{"compound": "freestanding HfO₂ membrane with (101) faces and 5 cation layers, derived from the tetragonal P42/nmc polymorph", "system": "indexed to lattice parameters 3.6, 3.6 and 5.2 Å, peroxo groups on both faces, from 4 added O per 45 Å² cell on each", "method": "r2SCAN on r2SCAN+rVV10 geometries", "remark": "not checked against measurements; the film left that phase as it relaxed, and what it became depends on the search", "surface excess energy per unit area relative to the parent crystal and gaseous O₂ at 0 K, averaged over both sides [J/m²]": 1.987, "energy with respect to the bulk monoclinic (P21/c) phase and isolated O₂ at 0 K [meV per cation]": 702.0, "energy change on O₂ uptake by the bare film to form peroxide, per oxygen atom added (negative if favored) [eV]": 0.468, "abs(E_vac(top face) − E_vac(bottom face)) [eV]": 0.14}